Calculated properties

Task: estimate the HSE06 result for MoHf₂O₆ (space group No. 2).
Answer: magnetic moment 0.0 μB per atom

Task: estimate the r²SCAN result for SnHf₂Er (space group No. 63) (remark: 4f moments left out).
Answer: magnetic moment 0.0 μB per atom

Q: What does r²SCAN give for LaGe (space group No. 63)?
A: The magnetic moment is 0.0 μB per atom.

Q: What does r2SCAN+U+rVV10 give for LiV3O6 (space group P1)?
A: The magnetic moment is 0.0 μB per atom.

Task: estimate the r²SCAN result for Sr3LaAu4 (space group Im-3m).
Answer: magnetic moment 0.0 μB per atom

Task: estimate the r²SCAN result for Mg2CdSe3 (space group Cc).
Answer: magnetic moment 0.0 μB per atom

Task: estimate the r²SCAN result for Au₃BaSb (space group No. 129).
Answer: magnetic moment 0.0 μB per atom

Q: What does r²SCAN give for ZrFe4Al8 (space group I4/mmm)?
A: The magnetic moment is 0.5 μB per atom.

Task: estimate the r²SCAN result for Pt₃Ge (space group No. 140).
Answer: magnetic moment 0.0 μB per atom

Q: What does r²SCAN give for Ca5Ir3O12 (space group P-62m) (remark: the magnetic order is undecided)?
A: The magnetic moment is 0.1 μB per atom.

Q: What does r²SCAN give for SrCa2Sc4O9 (space group R32)?
A: The magnetic moment is 0.0 μB per atom.

Q: What does r²SCAN give for YSmS₂ (space group No. 166) (remark: 4f moments left out)?
A: The magnetic moment is 0.0 μB per atom.